DFT results

Measurements on ZrO2 (phase not stated) find a formation enthalpy of -1097 kJ/mol (298 K). When ZrO2 (P42/nmc) is calculated with r2SCAN+rVV10, the enthalpy of formation is -3.78 eV atom⁻¹.
We ran r2SCAN+rVV10 on In₂GeS (P-4m2) and found that its enthalpy of formation is -0.30 eV atom⁻¹.
We ran r2SCAN+rVV10 on Sb3Te2 (R-3m) and found that its enthalpy of formation is -0.05 eV atom⁻¹.
When NdMoO₄Br (P-1) is calculated with HSE06, the enthalpy of formation is -2.48 eV atom⁻¹.
We ran HSE06 on YGaN₂ (Pmc2₁) and found that its enthalpy of formation is -0.97 eV atom⁻¹.
We ran r²SCAN on Ta₇B₄C₄ (Immm) and found that its enthalpy of formation is -0.77 eV atom⁻¹.
Experiment gives AlPO4 (P3121) a formation enthalpy of -1734 kJ/mol (hexagonal, 298.15 K). We ran r²SCAN on α-quartz-type aluminum orthophosphate and found that its enthalpy of formation is -2.87 eV atom⁻¹.
We ran r2SCAN+rVV10 on GeAsTe₃ (P2₁/m) and found that its enthalpy of formation is 0.02 eV atom⁻¹.
When švenekite (monocalcium arsenate) is calculated with r2SCAN+rVV10, the enthalpy of formation is -1.60 eV atom⁻¹.
We ran r²SCAN on Na₆InSn₂ (R-3m) and found that its enthalpy of formation is -0.23 eV atom⁻¹.
We ran r²SCAN on Tl₃BS₃ (P2₁/m) and found that its enthalpy of formation is -0.52 eV atom⁻¹.
When Ca₄Ta₂O₉ (P-3c1) is calculated with r²SCAN, the enthalpy of formation is -3.33 eV atom⁻¹.